Computed values

| crystal | symmetry | method | result |
|---|---|---|---|
| ZrNb₂Ru₃ | P4/mmm | r²SCAN | Zr 4d orbital occupancy per atom 2.9; DOS-weighted average of E − E_F over occupied Zr 4d states -3.20 eV; Nb 4d orbital occupancy per atom 4.0; DOS-weighted average of E − E_F over occupied Nb 4d states -3.49 eV; Ru 4d orbital occupancy per atom 7.3; DOS-weighted average of E − E_F over occupied Ru 4d states -3.35 eV |
| Sr2GeO4 | Fddd | r²SCAN | Ge 4s orbital occupancy per atom 0.5; centroid of the occupied Ge 4s PDOS (E_VBM = 0) -5.80 eV; Ge 4p orbital occupancy per atom 1.0; centroid of the occupied Ge 4p PDOS (E_VBM = 0) -3.02 eV; O 2p orbital occupancy per atom 5.2; centroid of the occupied O 2p PDOS (E_VBM = 0) -1.39 eV |